Task: estimate the rev-vdW-DF2 result for an ordered monolayer of the amine C10H6F17N (R-NH2 → RNH2*, R = 1H,1H,2H,2H-perfluorodecyl) on bare Mo(110) surface (packing density 2.38 molecules/nm², 1 per supercell) (remark: this kind of calculation missed its lab check; such changes were mostly too negative).
Answer: change in work function on coating -1.08 eV

Task: estimate the BEEF-vdW on rev-vdW-DF2 geometries result for an ordered monolayer of the carboxylic acid C5H10O2 (R-COOH → RCOO* + ½ H2, R = butyl) on uncoated TiN(100) substrate (packing density 3.2 molecules/nm², 2 per supercell) (remark: this kind of calculation missed its lab check; such changes were mostly too negative).
Answer: change in work function on coating 0.31 eV

Q: What does optB88-vdW on rev-vdW-DF2 geometries give for an ordered monolayer of the thiol C11H22S (R-SH → RS* + H*, R = undec-10-enyl, H* on a surface anion) on clean monoclinic HfO2(-111) (packing density 2.29 molecules/nm², 1 per supercell) (remark: this kind of calculation missed its lab check; such changes were mostly too negative)?
A: The change in work function on coating (the step in the vacuum level, with no band bending) is -0.74 eV.

Task: estimate the optB88-vdW on rev-vdW-DF2 geometries result for an ordered monolayer of the amine C4H11N (R-NH2 → RNH2*, R = butyl) on bare (101) surface of anatase TiO2 (packing density 2.58 molecules/nm², 1 per supercell) (remark: this kind of calculation missed its lab check; such changes were mostly too negative).
Answer: change in work function on coating (the step in the vacuum level, with no band bending) -1.87 eV

Task: estimate the r2SCAN+rVV10 on rev-vdW-DF2 geometries result for an ordered monolayer of the phosphonic acid C10H6F17O3P (R-PO(OH)2 → RPO3* + H2, R = 1H,1H,2H,2H-perfluorodecyl) on bare Cu(100) surface (packing density 2.25 molecules/nm², 1 per supercell) (remark: this kind of calculation missed its lab check; such changes were mostly too negative).
Answer: change in work function on coating 1.44 eV

Task: estimate the r2SCAN+rVV10 on rev-vdW-DF2 geometries result for an ordered monolayer of the alkene C20H40 (Si-H* + R-CH=CH2 → Si-CH2CH2R*, R = octadecyl) on (111)-oriented silicon passivated with one hydrogen atom on each topmost atom (packing density 3.91 molecules/nm², 2 per supercell) (remark: this kind of calculation missed its lab check; such changes were mostly too negative).
Answer: change in work function on coating (the step in the vacuum level, with no band bending) -0.75 eV

Q: What does BEEF-vdW on rev-vdW-DF2 geometries give for an ordered monolayer of the thiol C12H23F3S (R-SH → RS* + H*, R = 12,12,12-trifluorododecyl, H* on a surface anion) on bare α-Al2O3(0001) (3.83 molecules per nm², 3 per cell) (remark: this kind of calculation missed its lab check; such changes were mostly too negative; includes a rearrangement of the surface; a surface atom has sunk, which raises the work function, and another form may be as low)?
A: The change in work function on coating (the step in the vacuum level, with no band bending) is 3.47 eV.

Q: What does BEEF-vdW on rev-vdW-DF2 geometries give for an ordered monolayer of the alkyne C14H26 (R-C≡CH → RCC* + ½ H2, R = dodecyl) on bare Ru(0001) surface (packing density 5.29 molecules/nm², 1 per supercell) (remark: this kind of calculation missed its lab check; such changes were mostly too negative)?
A: The change in work function on coating is -1.35 eV.

Task: estimate the optB88-vdW on rev-vdW-DF2 geometries result for an ordered monolayer of the thiol C11H24OS (R-SH → RS* + ½ H2, R = 11-hydroxyundecyl) on bare W(110) (3.54 molecules per nm², 1 per cell) (remark: this kind of calculation missed its lab check; such changes were mostly too negative; noisy by about 0.05 eV).
Answer: change in work function on coating -2.58 eV

Q: What does BEEF-vdW on rev-vdW-DF2 geometries give for an ordered monolayer of the phosphonic acid C6H7O3P (R-PO(OH)2 → RPO3H* + ½ H2, R = phenyl) on bare Au(111) surface (packing density 3.92 molecules/nm², 2 per supercell) (remark: this kind of calculation missed its lab check; such changes were mostly too negative; without the herringbone reconstruction)?
A: The change in work function on coating is -0.94 eV.

Q: What does BEEF-vdW on rev-vdW-DF2 geometries give for an ordered monolayer of the thiol C8H18S (R-SH → RS* + H*, R = octyl, H* on a surface anion) on bare wurtzite ZnO(10-10) (packing density 4.47 molecules/nm², 3 per supercell) (remark: this kind of calculation missed its lab check; such changes were mostly too negative)?
A: The change in work function on coating (the step in the vacuum level, with no band bending) is -0.55 eV.

Task: estimate the r2SCAN+rVV10 on rev-vdW-DF2 geometries result for an ordered monolayer of the sulfonic acid C4H10O3S (R-SO3H → RSO3* + ½ H2, R = butyl) on bare Co(0001) surface (packing density 3.17 molecules/nm², 1 per supercell) (remark: this kind of calculation missed its lab check; such changes were mostly too negative).
Answer: change in work function on coating -2.16 eV

Task: estimate the optB88-vdW on rev-vdW-DF2 geometries result for an ordered monolayer of the amine C18H39N (R-NH2 → RNH2*, R = octadecyl) on clean monoclinic WO3(001) (packing density 1.84 molecules/nm², 1 per supercell) (remark: this kind of calculation missed its lab check; such changes were mostly too negative).
Answer: change in work function on coating (the step in the vacuum level, with no band bending) -1.28 eV

Q: What does optB88-vdW on rev-vdW-DF2 geometries give for an ordered monolayer of the phosphonic acid C4H11O3P (R-PO(OH)2 → RPO3H* + H*, R = butyl, H* on a surface anion) on uncoated Cu2O(111) substrate (packing density 4.84 molecules/nm², 3 per supercell) (remark: this kind of calculation missed its lab check; such changes were mostly too negative; a non-stoichiometric surface may be more stable; not every molecule is bonded to the surface; protons moved, so the layer isn't quite the equation's product; includes a rearrangement of the surface)?
A: The change in work function on coating (the step in the vacuum level, with no band bending) is -1.31 eV.

Task: estimate the rev-vdW-DF2 result for an ordered monolayer of the phosphonic acid C12H27O3P (R-PO(OH)2 → RPO3H* + ½ H2, R = dodecyl) on bare Ta(110) surface (packing density 3.72 molecules/nm², 2 per supercell) (remark: this kind of calculation missed its lab check; such changes were mostly too negative).
Answer: change in work function on coating -2.73 eV

Q: What does BEEF-vdW on rev-vdW-DF2 geometries give for an ordered monolayer of the silanetriol C2H8O3Si (O-H* + R-Si(OH)3 → O-Si(OH)2R* + H2O, R = ethyl) on (101)-oriented α-cristobalite SiO2 with 4.9 × 10¹⁴ single ≡Si-OH groups per cm² (packing density 4.9 molecules/nm², 2 per supercell) (remark: this kind of calculation missed its lab check; such changes were mostly too negative; the silanes aren't cross-linked)?
A: The change in work function on coating (the step in the vacuum level, with no band bending) is -0.19 eV.